Within r2SCAN, RuLaPF (P4/nmm, No. 129) is found to have a mean Bader basin volume (La) of 19.9 Å³, a mean Bader basin volume (Ru) of 16.1 Å³, a mean Bader basin volume (P) of 19.3 Å³ and a mean Bader basin volume (F) of 13.1 Å³.
Within r2SCAN, TiCu2SrS4 (I222, No. 23) is found to have a mean Bader basin volume (Sr) of 19.5 Å³, a mean Bader basin volume (Cu) of 15.0 Å³, a mean Bader basin volume (Ti) of 9.9 Å³ and a mean Bader basin volume (S) of 27.6 Å³.
Within r2SCAN, 2H-AlP is found to have a mean Bader basin volume (Al) of 6.3 Å³ and a mean Bader basin volume (P) of 34.8 Å³.
Within r2SCAN, Cu2Ir (P-3m1, No. 164) is found to have a mean Bader basin volume (Ir) of 15.6 Å³ and a mean Bader basin volume (Cu) of 11.2 Å³.
Within r2SCAN, InAu4P10 (R3m, No. 160) is found to have a mean Bader basin volume (Au) of 22.8 Å³, a mean Bader basin volume (In) of 17.9 Å³ and a mean Bader basin volume (P) of 18.2 Å³.
Within r2SCAN+rVV10, GaGe2Bi (I-42d, No. 122) is found to have a mean Bader basin volume (Ga) of 20.2 Å³, a mean Bader basin volume (Ge) of 26.6 Å³ and a mean Bader basin volume (Bi) of 34.9 Å³.
Within r2SCAN+rVV10, Tl2TeI2Br4 (I4/m, No. 87) is found to have a mean Bader basin volume (Tl) of 32.6 Å³, a mean Bader basin volume (Te) of 20.4 Å³, a mean Bader basin volume (I) of 43.2 Å³ and a mean Bader basin volume (Br) of 34.9 Å³.
Pt2Ba2Ge (C2/c, No. 15) was studied in r2SCAN, where its mean Bader basin volume (Ba) equals 26.0 Å³, its mean Bader basin volume (Pt) equals 26.7 Å³ and its mean Bader basin volume (Ge) equals 23.3 Å³.
Within r2SCAN, Er3Si3O10F (P21/c) is found to have a mean Bader basin volume (Er) of 12.5 Å³, a mean Bader basin volume (Si) of 2.8 Å³, a mean Bader basin volume (O) of 14.6 Å³ and a mean Bader basin volume (F) of 12.7 Å³.
Within r2SCAN, Ga2Pd5Y (I4/mmm, No. 139) is found to have a mean Bader basin volume (Y) of 13.6 Å³, a mean Bader basin volume (Pd) of 18.1 Å³ and a mean Bader basin volume (Ga) of 11.4 Å³.
BiZr2As (R3m, No. 160) was studied in r2SCAN, where its mean Bader basin volume (Zr) equals 16.1 Å³, its mean Bader basin volume (Bi) equals 33.8 Å³ and its mean Bader basin volume (As) equals 26.5 Å³.
Ga5P3Te3 (Pmm2, No. 25) was studied in r2SCAN+rVV10, where its mean Bader basin volume (Ga) equals 16.1 Å³, its mean Bader basin volume (P) equals 26.6 Å³ and its mean Bader basin volume (Te) equals 36.4 Å³.